Computed values

r2SCAN+rVV10 run on C18H20N8NiO2 in P-1 finished: ⟨V_Bader⟩(Ni) = 12.1 Å^3, ⟨V_Bader⟩(C) = 9.2 Å^3, ⟨V_Bader⟩(O) = 15.0 Å^3, ⟨V_Bader⟩(N) = 17.4 Å^3, ⟨V_Bader⟩(H) = 4.9 Å^3